Computed values

| formula | space group | case | method | remark | electron affinity [eV] |
|---|---|---|---|---|---|
| orthorhombic La$_{2}$SiO$_{4}$Se (100) surface | Pbcm | terminated by Se over La, from the bulk band edges | HSE06 | - | 2.24 |
| orthorhombic phosphorus nitride imide (010) surface | P2$_{1}$2$_{1}$2$_{1}$ | terminated by H over N and N, from the bulk band edges | r²SCAN | - | 2.20 |
| monoclinic Y$_{2}$CrO$_{6}$ (001) surface | C2/c | terminated by YO over O, from the bulk band edges | r²SCAN | - | 4.10 |
| trigonal Rb$_{3}$Er(PO$_{4}$)$_{2}$ (10$\bar{1}$0) surface | P$\bar{3}$m1 | terminated by Rb (out of RbPO) over O, PO (out of RbPO) and 2 O, from the bulk band edges | HSE06 | 4f levels left out | -0.83 |
| orthorhombic cesium tribromocuprate(II) | C222$_{1}$ | (001) surface, terminated by Br over Cu, from the bulk band edges | r2SCAN+rVV10 | - | 6.44 |
| Ag2SnTe2S | Cmc21 | (110) surface, ending in SnTeS over Ag, from the bulk band edges | HSE06 | - | 4.91 |
| trigonal barium tetragermanate (10$\bar{1}$0) surface | P321 | terminated by 2 O over BaGe$_{2}$O, from the bulk band edges | HSE06 | - | 3.94 |
| GdH3 | P-3c1 | (10-11) surface, ending in 2 H over H and Gd, from the bulk band edges | HSE06 | - | 3.86 |
| orthorhombic CsAgUTe$_{3}$ (010) surface | Cmcm | terminated by half a plane of Cs over 2 Te, from the bulk band edges | r2SCAN+rVV10 | - | 2.23 |
| trigonal strontium magnesium tantalate (10$\bar{1}$0) surface | P$\bar{3}$m1 | terminated by half a plane of SrMgO over 2 O, from the bulk band edges | r²SCAN | - | 1.24 |
| orthorhombic Cs$_{2}$Al$_{2}$As$_{2}$O$_{7}$ (010) surface | Imm2 | terminated by AlO over As, from the bulk band edges | r²SCAN | - | 2.28 |
| AgOCN | P21/m | (10-1) surface, ending in O over C, from the bulk band edges | HSE06 | - | 2.17 |
| monoclinic strontium metaphosphate (011) surface | P2$_{1}$/c | terminated by half a plane of O over O, PO, half a plane of O and O, from the bulk band edges | r²SCAN | - | 3.42 |
| MgZnO2 | Pna21 | (010) surface, ending in MgZnO2 over MgZnO2, pattern: 1 of 2 that end so, from the bulk band edges | HSE06 | - | 3.03 |
| Ruddlesden-Popper Ba$_{2}$ZrO$_{4}$ (001) surface | I4/mmm | terminated by O over Ba, from the bulk band edges | r²SCAN | - | 0.33 |
| MnInF3 | P-1 | (010) surface, ending in F over In, from the bulk band edges | HSE06 | - | 2.62 |